crystal	symmetry	case	functional	remark	electron affinity χ [eV]
trigonal AgInP₂Se₆	P3̄1c	two-dimensional crystal, 2 layers	LDA	-	4.96
orthorhombic Sc₂S₃(001)	Fddd	5.5 Å film	r2SCAN+D3(BJ)	-	3.72
monoclinic Gd₂OS₂(110)	P2₁/c	10.6 Å film	PBEsol	-	3.46
monoclinic Mg₂Si₃O₈(110)	C2/m	4.7 Å film	PBEsol	-	3.69
SrPtO3	R-3	(11-20) surface, 11.1 Å film	HSE06	-	3.26
rhombohedral CsSrBr₃(112̄0)	R3c	16.7 Å film	PBEsol+D3(BJ)	-	2.11
tetragonal ordered MgSe₀.₈Te₀.₂(100)	I4̄m2	4.3 Å film	HSE12s	-	3.04
CdHg4STe4	Imm2	(010) surface, 11.3 Å film	HSE06	-	4.12
tetragonal MgHg₄STe₄(100)	I4̄m2	9.1 Å film	SG4	-	4.37
cubic PtPS(001)	P2₁3	11.6 Å film	LDA	-	5.35
monoclinic ordered Hf₀.₂Zr₀.₈Se₂	C2/m	two-dimensional crystal, 1 layer	HSE06+D3	-	4.96
InGaSTe	-	v_{Te}⁰ defect in a sheet, 36-atom cell	r²SCAN	doubtful	5.17
trigonal Li₂BaCaP₂(112̄0)	P3̄m1	11.0 Å film	SCAN+rVV10	-	2.13
tetragonal TlIO₄(100)	I4₁/a	8.8 Å film	HISS	-	4.18
scheelite-type LuVO4	I41/a	(101) surface, 9.0 Å film	HISS	-	2.30
ZrBrCl	-	neutral Br-on-Cl antisite in a sheet, 36-atom cell	r²SCAN	doubtful	3.05
orthorhombic Ca₂ZnO₃(100)	Cmc2₁	11.2 Å film	EV93	-	1.37
monoclinic MgGeN₂(001)	P2₁/c	8.3 Å film	PBEsol	-	3.92
trigonal CdZn₃Se₂Te₂(112̄0)	P3m1	6.3 Å film	HISS	-	3.28
rhombohedral Mg₂Zn₃SSe₄(112̄0)	R3m	4.0 Å film	PBEsol	-	3.50
cubic AcOH(110)	F4̄3m	4.1 Å film	TM	-	1.39
MgSnF6	R-3	(11-20) surface, 13.3 Å film	HSE06	-	4.02
tetragonal GeTe₂(110)	I4̄2d	20.5 Å film	LDA	-	4.89
monoclinic TlHCl₂	P2₁/m	two-dimensional crystal, 1 layer	rVV10	-	3.63